First-principles data

## Rb2WF6 [I4/mmm, No. 139]
r2SCAN+U results
remark: the magnetic order is undecided
net spin moment: 0.2 μB per atom

## Cd2Sn3O8 [C2/m, No. 12]
r2SCAN meta-GGA results
net spin moment: 0.0 μB per atom

## LiGeON [Pca21]
r2SCAN+rVV10 results
net spin moment: 0.0 μB per atom

## Ba3Sc(CO3)F7 [Cmcm]
HSE06 hybrid DFT results
net spin moment: 0.0 μB per atom